Computed values

chromium–bromine neutral-atom pair in isolation, lowest state found, a positive value means Br is the positive end of the dipole / scalar-relativistic r2SCAN / μ(R = 1.2 Å): -0.33 D / μ(R = 1.3 Å): -1.01 D / μ(R = 1.4 Å): -1.38 D / μ(R = 1.5 Å): -1.66 D / μ(R = 1.6 Å): -1.93 D / μ(R = 1.8 Å): -2.54 D
gaseous SbOF3, name: trifluorooxoantimony / ωB97M-V without VV10//ωB97X-D3(BJ) / permanent dipole moment: 0.88 D
bromine–strontium neutral-atom pair in isolation, lowest state found, a positive value means Sr is the positive end of the dipole / scalar-relativistic r2SCAN / μ(R = 1.3 Å): -1.75 D / μ(R = 1.4 Å): -0.64 D / μ(R = 1.5 Å): 0.31 D / μ(R = 1.6 Å): 1.18 D / μ(R = 1.8 Å): 2.09 D / μ(R = 2 Å): 2.39 D
gaseous BiCl2(NH2) / PBE0-D3(BJ) / permanent dipole moment: 2.73 D / orbital energy of the HOMO: -7.99 eV / calculated H-L gap: 6.08 eV / ZPE: 70.6 kJ/mol / standard entropy S° at 298 K: 366 J/(mol K) / wavenumber of the strongest IR-active mode in the harmonic approximation: 537 cm-1
gaseous SeCl(OMe), name: chloro(methoxo)selenium / ωB97M-V without VV10//ωB97X-D3(BJ) / permanent dipole moment: 1.82 D
scandium–tantalum neutral-atom pair in isolation, lowest state found, a positive value means Ta is the positive end of the dipole / scalar-relativistic r2SCAN / μ(R = 0.3 Å): -2.17 D / μ(R = 0.35 Å): -0.26 D / μ(R = 0.4 Å): 0.02 D / μ(R = 0.45 Å): -0.30 D / μ(R = 0.5 Å): -0.46 D / μ(R = 0.6 Å): -0.30 D
gaseous SnCl3(SMe) / PBE0-D3(BJ) / permanent dipole moment: 2.73 D / orbital energy of the HOMO: -7.85 eV / calculated H-L gap: 5.16 eV / ZPE: 112.3 kJ/mol / standard entropy S° at 298 K: 429 J/(mol K) / wavenumber of the strongest IR-active mode in the harmonic approximation: 395 cm-1
gaseous MoCl5Br / PBE0-D3(BJ) / permanent dipole moment: 0.44 D / orbital energy of the HOMO: -8.78 eV / calculated H-L gap: 3.01 eV / ZPE: 19.9 kJ/mol / standard entropy S° at 298 K: 437 J/(mol K) / wavenumber of the strongest IR-active mode in the harmonic approximation: 391 cm-1
gaseous AlMe(AsH3), name: (arsine)(methyl)aluminium / ωB97M-V without VV10//ωB97X-D3(BJ) / permanent dipole moment: 1.77 D
gaseous Hf(CH3)Cp2Cl / ωB97X-D3(BJ) / total dipole moment: 3.57 D
gaseous WCl(NH2), name: amidochlorotungsten / ωB97M-V without VV10//ωB97X-D3(BJ) (remark: a ground state's spin is unsure) / permanent dipole moment: 3.17 D
an isolated pair of neutral Ge and In atoms, lowest electronic state found, positive if the In end is positive / scalar-relativistic r2SCAN (remark: the basis may hold a barely bound electron too tightly) / μ(R = 0.45 Å): -0.56 D
gallium–tellurium neutral-atom pair in isolation, lowest state found, a positive value means Te is the positive end of the dipole / scalar-relativistic r2SCAN / μ(R = 1.4 Å): 0.38 D / μ(R = 1.5 Å): 0.13 D / μ(R = 1.6 Å): -0.13 D / μ(R = 1.8 Å): -0.68 D / μ(R = 2 Å): -1.25 D / μ(R = 2.2 Å): -1.84 D
gaseous ZrF4(NHMe2), name: (dimethylamine)tetrafluorozirconium / ωB97M-V without VV10//ωB97X-D3(BJ) / permanent dipole moment: 5.56 D
gaseous La(SH)3 / PBE0-D3(BJ) / permanent dipole moment: 0.05 D / orbital energy of the HOMO: -7.35 eV / calculated H-L gap: 5.09 eV / ZPE: 65.0 kJ/mol / standard entropy S° at 298 K: 398 J/(mol K) / wavenumber of the strongest IR-active mode in the harmonic approximation: 299 cm-1
gaseous Rh(C12H21Si)(C2H4)2 (C12H21Si has SMILES Cc1c(C)c([Si](C)(C)C)[c-](C)c1C), from the crystal with space group P-1, 2 formula units per primitive cell / rev-vdW-DF2 / permanent dipole moment: 2.06 D / mean Rh–C bond distance: 2.193 Å